HSE06 on r2SCAN geometries predicts that an O atom (bonded to 2 Ga and 1 Zn at 1.84 to 1.97 Å) in amorphous ternary oxide containing gallium and zinc in a mole ratio of 5 to 1 (pristine structure from quench run 4) (remark: such values missed their lab check; a learned potential made the glass) has a NQCC C_Q for ¹⁷O of 5.81 MHz.
r²SCAN predicts that an O atom (bonded to 3 In; 3.09 Å from the defect) at interstitial H (charge -1; as a hydroxyl; nearest metals In at 2.6 Å, In at 2.6 Å, In at 2.7 Å, In at 2.8 Å and In at 3.1 Å) in non-crystalline In–Ga–Zn oxide with [In]:[Ga]:[Zn] = 10:1:1 (remark: such values missed their lab check; a learned potential made the glass; it may ionize in a larger cell; metals trap two of the electrons, and in HSE06 such forms are almost never as stable as charge +1) has a NQCC C_Q for ¹⁷O of 4.81 MHz and a quadrupolar asymmetry of 0.03.
HSE06 on r2SCAN geometries predicts that an O atom (bonded to 1 In and 3 Zn at 1.93 to 2.12 Å) in amorphous In-Zn oxide (In:Zn = 1:1) (defect-free, quenched sample 6) (remark: such values missed their lab check; a learned potential made the glass) has a NQCC C_Q for ¹⁷O of -2.82 MHz.
HSE06 on r2SCAN geometries predicts that an O atom (bonded to 3 In and 1 Zn; 3.78 Å from the defect) at an O vacancy with one H 2.2 Å away (charge -1; as H on metal; the missing O was bonded to 1 In and 3 Zn; the metals nearest to the vacant site are Zn at 1.5 Å, In at 1.9 Å, Zn at 2.4 Å, Zn at 2.5 Å and Zn at 3.7 Å) in non-crystalline In–Ga–Zn oxide with [In]:[Ga]:[Zn] = 2:1:2 (remark: such values missed their lab check; a learned potential made the glass; metals trap two of the electrons, and in HSE06 such forms are almost never as stable as charge +1) has a NQCC C_Q for ¹⁷O of -3.10 MHz.
r²SCAN gives an O atom (bonded to 3 In and 1 Zn; 2.84 Å from the defect) at an O vacancy (charge +2; the missing O was bonded to 2 In and 2 Zn; nearest metals Zn at 2.1 Å, In at 2.2 Å, In at 2.3 Å, Zn at 2.5 Å and Ga at 2.7 Å) in amorphous InGaZnO$_4$ quenched at 3 K/ps (remark: such values missed their lab check; a learned potential made the glass; includes a lasting rearrangement of the glass) a NQCC C_Q for ¹⁷O of 1.54 MHz and a quadrupolar asymmetry of 0.83.
LAK on r2SCAN geometries predicts that an O atom (neighbours Zn at 1.83 Å (which has 4 O), Zn at 1.86 Å (4 O), Zn at 1.91 Å (4 O); 2.74 Å from the defect) at an O vacancy (charge +2; the missing O was bonded to 1 Ga and 2 Zn; nearest metals Ga at 2.4 Å, Zn at 2.7 Å, Zn at 2.7 Å, Zn at 2.7 Å and Zn at 2.8 Å) in amorphous ternary oxide containing gallium and zinc in a mole ratio of 1 to 5 (remark: such values missed their lab check; a learned potential made the glass) has a NQCC C_Q for ¹⁷O of 2.85 MHz and a quadrupolar asymmetry of 0.68.
r²SCAN gives an O atom (bonded to 1 Ga and 3 Zn at 1.88 to 2.10 Å) in non-crystalline In–Ga–Zn oxide with [In]:[Ga]:[Zn] = 1:3:6 (pristine structure from quench run 7) (remark: such values missed their lab check; a learned potential made the glass; the sign means little, as η is near 1) a NQCC C_Q for ¹⁷O of -1.85 MHz and a quadrupolar asymmetry of 0.94.
r²SCAN predicts that an O atom (bonded to 3 In; 2.88 Å from the defect) at an O vacancy (charge +2; the missing O was bonded to 4 In; nearest metals In at 2.2 Å, In at 2.6 Å, In at 2.7 Å, In at 2.8 Å and In at 3.6 Å) in amorphous In$_2$O$_3$ (remark: such values missed their lab check; a learned potential made the glass; includes a lasting rearrangement of the glass) has a NQCC C_Q for ¹⁷O of 5.63 MHz and a quadrupolar asymmetry of 0.46.
r²SCAN gives an O atom (bonded to 1 Ga and 2 Zn; to 2 Ga and 2 Zn without the defect; 3.39 Å from the defect) at interstitial H (charge +1; as a hydroxyl; nearest metals Ga at 2.3 Å, Zn at 2.4 Å, Zn at 2.5 Å, Ga at 2.7 Å and Ga at 2.8 Å) in amorphous Ga-Zn oxide (Ga:Zn = 1:1) (remark: such values missed their lab check; a learned potential made the glass) a NQCC C_Q for ¹⁷O of 4.53 MHz and a quadrupolar asymmetry of 0.61.
HSE06 on r2SCAN geometries predicts that an O atom (bonded to 3 Ga; 2.61 Å from the defect) at interstitial H (charge +1; as a hydroxyl; nearest metals Ga at 2.3 Å, In at 2.6 Å, Ga at 2.7 Å, In at 2.9 Å and In at 2.9 Å) in amorphous ternary oxide containing indium and gallium in a mole ratio of 1 to 5 (remark: such values missed their lab check; a learned potential made the glass) has a NQCC C_Q for ¹⁷O of 6.88 MHz.
HSE06 on r2SCAN geometries predicts that an O atom (bonded to 1 In, 1 Ga and 2 Zn at 1.96 to 2.32 Å) in non-crystalline In–Ga–Zn oxide with [In]:[Ga]:[Zn] = 3:2:1 (pristine structure from quench run 3) (remark: such values missed their lab check; a learned potential made the glass) has a NQCC C_Q for ¹⁷O of -1.53 MHz.
r²SCAN gives an O atom (bonded to 2 Ga and 1 Zn; 2.48 Å from the defect) at interstitial H (charge -1; as H on metal; nearest metals Ga at 1.7 Å, In at 2.2 Å, Ga at 2.8 Å, Zn at 2.9 Å and In at 3.0 Å) in non-crystalline In–Ga–Zn oxide with [In]:[Ga]:[Zn] = 2:3:1 (remark: such values missed their lab check; a learned potential made the glass; usually not the lowest form at this charge; includes a lasting rearrangement of the glass) a NQCC C_Q for ¹⁷O of 5.05 MHz and a quadrupolar asymmetry of 0.64.
HSE06 on r2SCAN geometries predicts that an O atom (bonded to 1 In and 4 Zn at 2.02 to 2.28 Å) in amorphous ternary oxide containing indium and zinc in a mole ratio of 1 to 5 (pristine structure from quench run 5) (remark: such values missed their lab check; a learned potential made the glass; the sign means little, as η is near 1) has a NQCC C_Q for ¹⁷O of -1.56 MHz.
r²SCAN gives an O atom (bonded to 1 In and 2 Ga; 2.91 Å from the defect) at interstitial H (charge +1; as a hydroxyl; nearest metals Ga at 2.5 Å, In at 2.6 Å, Ga at 2.7 Å, Ga at 2.8 Å and In at 3.2 Å) in amorphous ternary oxide containing indium and gallium in a mole ratio of 1 to 2 (remark: such values missed their lab check; a learned potential made the glass) a NQCC C_Q for ¹⁷O of 6.15 MHz and a quadrupolar asymmetry of 0.19.
r²SCAN predicts that an O atom (bonded to 2 Ga and 1 Zn; 3.57 Å from the defect) at an O vacancy holding one H (charge -1; as H on metal; the missing O was bonded to 2 Ga and 1 Zn; nearest metals Ga at 1.4 Å, Zn at 1.8 Å, Ga at 2.2 Å, Ga at 3.1 Å and Ga at 3.2 Å) in amorphous ternary oxide containing gallium and zinc in a mole ratio of 2 to 1 (remark: such values missed their lab check; a learned potential made the glass; metals trap two of the electrons; the sign means little, as η is near 1) has a NQCC C_Q for ¹⁷O of -4.19 MHz and a quadrupolar asymmetry of 0.95.
r²SCAN predicts that an O atom (bonded to 3 Ga; 3.12 Å from the defect) at an O vacancy holding two H (charge +2; as one H on metal and a hydroxyl; the missing O was bonded to 3 Ga; nearest metals Ga at 1.8 Å, Ga at 1.8 Å, Ga at 2.3 Å, Ga at 2.9 Å and Ga at 3.3 Å) in amorphous Ga$_2$O$_3$ (remark: such values missed their lab check; a learned potential made the glass) has a NQCC C_Q for ¹⁷O of 5.78 MHz and a quadrupolar asymmetry of 0.75.
LAK on r2SCAN geometries gives an O atom (bonded to 1 In and 2 Zn; 3.84 Å from the defect) at an O vacancy (charge +2; the missing O was bonded to 2 In and 1 Zn; nearest metals Zn at 2.1 Å, In at 2.4 Å, In at 2.8 Å, Zn at 3.1 Å and Zn at 3.1 Å) in non-crystalline In–Ga–Zn oxide with [In]:[Ga]:[Zn] = 2:1:3 (remark: such values missed their lab check; a learned potential made the glass; includes a lasting rearrangement of the glass) a NQCC C_Q for ¹⁷O of 3.83 MHz.
HSE06 on r2SCAN geometries predicts that an O atom (bonded to 3 In and 1 Ga; 2.08 Å from the defect) at an O vacancy holding two H (charge +2; as one H on metal and a hydroxyl; the missing O was bonded to 1 In and 2 Ga; nearest metals Ga at 2.0 Å, Ga at 2.1 Å, In at 2.4 Å, In at 3.0 Å and Ga at 3.7 Å) in amorphous ternary oxide containing indium and gallium in a mole ratio of 2 to 1 (remark: such values missed their lab check; a learned potential made the glass) has a NQCC C_Q for ¹⁷O of -2.49 MHz.
HSE06 on r2SCAN geometries predicts that an O atom (bonded to 4 Zn; 3.18 Å from the defect) at an O vacancy holding two H (charge +2; as one H on metal and a hydroxyl; the missing O was bonded to 4 Zn; nearest metals Zn at 1.9 Å, Zn at 1.9 Å, Zn at 2.1 Å, Zn at 3.2 Å and Zn at 3.4 Å) in amorphous ternary oxide containing indium and zinc in a mole ratio of 1 to 3 (remark: such values missed their lab check; a learned potential made the glass) has a NQCC C_Q for ¹⁷O of -2.82 MHz.
r²SCAN predicts that an O atom (bonded to 3 In and 1 Zn at 2.09 to 2.16 Å) in amorphous In-Zn oxide (In:Zn = 5:1) (defect-free, quenched sample 4) (remark: such values missed their lab check; a learned potential made the glass) has a NQCC C_Q for ¹⁷O of -3.04 MHz and a quadrupolar asymmetry of 0.64.
r²SCAN predicts that an O atom (bonded to 4 Zn; 3.91 Å from the defect) at interstitial H (charge -1; as a hydroxyl; nearest metals Zn at 2.2 Å, Zn at 2.2 Å, Zn at 2.6 Å, In at 2.7 Å and In at 2.9 Å) in amorphous ternary oxide containing indium and zinc in a mole ratio of 1 to 2 (remark: such values missed their lab check; a learned potential made the glass; it may ionize in a larger cell; metals trap two of the electrons, and in HSE06 such forms are almost never as stable as charge +1) has a NQCC C_Q for ¹⁷O of -1.92 MHz and a quadrupolar asymmetry of 0.82.
HSE06 on r2SCAN geometries gives an O atom (bonded to 1 In, 1 Ga and 1 Zn at 1.84 to 2.26 Å) in non-crystalline In–Ga–Zn oxide with [In]:[Ga]:[Zn] = 1:4:1 (pristine structure from quench run 5) (remark: such values missed their lab check; a learned potential made the glass) a NQCC C_Q for ¹⁷O of 5.31 MHz.
HSE06 on r2SCAN geometries predicts that an O atom (bonded to 1 In and 3 Zn; 3.39 Å from the defect) at interstitial H (charge +1; as a hydroxyl; nearest metals In at 2.6 Å, In at 2.7 Å, In at 2.7 Å, Zn at 2.9 Å and Ga at 2.9 Å) in non-crystalline In–Ga–Zn oxide with [In]:[Ga]:[Zn] = 5:1:6 (remark: such values missed their lab check; a learned potential made the glass; includes a lasting rearrangement of the glass; the sign means little, as η is near 1) has a NQCC C_Q for ¹⁷O of -2.19 MHz.
r²SCAN predicts that an O atom (bonded to 1 In, 1 Ga and 2 Zn; 3.07 Å from the defect) at an O vacancy (charge +2; the missing O was bonded to 1 Ga and 2 Zn; nearest metals Zn at 2.1 Å, Zn at 2.3 Å, Ga at 2.9 Å, Zn at 3.1 Å and Zn at 3.2 Å) in non-crystalline In–Ga–Zn oxide with [In]:[Ga]:[Zn] = 1:1:4 (remark: such values missed their lab check; a learned potential made the glass) has a NQCC C_Q for ¹⁷O of 4.23 MHz and a quadrupolar asymmetry of 0.24.
r²SCAN predicts that an O atom (bonded to 4 In; 2.81 Å from the defect) at an O vacancy holding one H (charge +1; as H on metal; the missing O was bonded to 3 In and 1 Zn; nearest metals In at 1.9 Å, In at 2.3 Å, In at 2.3 Å, Zn at 2.7 Å and In at 3.3 Å) in amorphous ternary oxide containing indium and zinc in a mole ratio of 2 to 1 (remark: such values missed their lab check; a learned potential made the glass; the sign means little, as η is near 1) has a NQCC C_Q for ¹⁷O of 0.84 MHz and a quadrupolar asymmetry of 0.93.
r²SCAN predicts that an O atom (bonded to 2 In and 1 Zn at 1.89 to 2.12 Å) in non-crystalline In–Ga–Zn oxide with [In]:[Ga]:[Zn] = 3:1:1 (pristine structure from quench run 5) (remark: such values missed their lab check; a learned potential made the glass; the sign means little, as η is near 1) has a NQCC C_Q for ¹⁷O of -5.18 MHz and a quadrupolar asymmetry of 0.96.
HSE06 on r2SCAN geometries gives an O atom (bonded to 2 In and 1 Ga; 3.47 Å from the defect) at interstitial H (charge -1; as a hydroxyl; nearest metals Ga at 2.3 Å, In at 2.6 Å, In at 2.7 Å, Ga at 2.7 Å and Ga at 2.7 Å) in amorphous ternary oxide containing indium and gallium in a mole ratio of 1 to 1 (remark: such values missed their lab check; a learned potential made the glass; metals trap two of the electrons, and in HSE06 such forms are almost never as stable as charge +1; includes a lasting rearrangement of the glass) a NQCC C_Q for ¹⁷O of 3.02 MHz.
LAK on r2SCAN geometries gives an O atom (bonded to 2 In and 1 Ga; to 3 In and 1 Ga without the defect; 2.75 Å from the defect) at an O vacancy holding one H (charge +1; as H on metal; the missing O was bonded to 3 In and 1 Ga; nearest metals In at 2.1 Å, In at 2.1 Å, Ga at 2.4 Å, In at 2.6 Å and In at 3.6 Å) in amorphous ternary oxide containing indium and gallium in a mole ratio of 3 to 1 (remark: such values missed their lab check; a learned potential made the glass) a NQCC C_Q for ¹⁷O of 2.65 MHz.
LAK on r2SCAN geometries gives an O atom (bonded to 1 Ga and 2 Zn; 2.78 Å from the defect) at an O vacancy (charge 0; the missing O was bonded to 1 Ga and 3 Zn; nearest metals Zn at 1.4 Å, Ga at 1.7 Å, Zn at 1.9 Å, Zn at 2.4 Å and Zn at 3.4 Å) in amorphous Ga-Zn oxide (Ga:Zn = 1:2) (remark: such values missed their lab check; a learned potential made the glass) a NQCC C_Q for ¹⁷O of 4.44 MHz.
HSE06 on r2SCAN geometries gives an O atom (bonded to 3 In and 1 Ga at 1.93 to 2.22 Å) in non-crystalline In–Ga–Zn oxide with [In]:[Ga]:[Zn] = 2:1:1 (pristine structure from quench run 8) (remark: such values missed their lab check; a learned potential made the glass) a NQCC C_Q for ¹⁷O of -2.06 MHz.
HSE06 on r2SCAN geometries gives an O atom (bonded to 1 In and 2 Ga; 3.03 Å from the defect) at interstitial H (charge -1; as H on metal; nearest metals Ga at 1.6 Å, Ga at 2.7 Å, Zn at 2.7 Å, Zn at 3.0 Å and Zn at 3.3 Å) in non-crystalline In–Ga–Zn oxide with [In]:[Ga]:[Zn] = 1:2:1 (remark: such values missed their lab check; a learned potential made the glass; usually not the lowest form at this charge) a NQCC C_Q for ¹⁷O of 5.87 MHz.
LAK on r2SCAN geometries predicts that an O atom (bonded to 1 In, 1 Ga and 1 Zn; to 1 In, 1 Ga and 2 Zn without the defect; 2.39 Å from the defect) at an O vacancy holding one H (charge +1; as H on metal; the missing O was bonded to 2 In and 2 Zn; nearest metals Zn at 1.9 Å, Zn at 2.0 Å, In at 2.2 Å, In at 2.4 Å and Ga at 3.3 Å) in non-crystalline In–Ga–Zn oxide with [In]:[Ga]:[Zn] = 5:1:3 (remark: such values missed their lab check; a learned potential made the glass; the sign means little, as η is near 1) has a NQCC C_Q for ¹⁷O of -3.63 MHz.